First-principles data

non-crystalline InGaZnO4, In atom (neighbours O at 2.03, 2.10, 2.13, 2.24 and 2.25 Å; nearest metal Ga at 3.04 Å; 2.37 Å from the defect) at an O vacancy (charge +1; the missing O was bonded to 3 In and 1 Zn; nearest metals Zn at 1.8 Å, In at 2.2 Å, In at 2.4 Å, In at 2.5 Å and Zn at 3.0 Å) by r2SCAN meta-GGA (remark: not checked against measurements; a learned potential made the glass; this method's Ga and In couplings were 30 to 70% too small in two measured radicals; the isotropic part lacks core polarization; this form is never the stable one in HSE06) → isotropic ¹¹⁵In hyperfine coupling 120 MHz, principal ¹¹⁵In hyperfine value (smallest in size) 113 MHz, principal ¹¹⁵In hyperfine value (middle in size) 114 MHz, principal ¹¹⁵In hyperfine value (largest in size) 131 MHz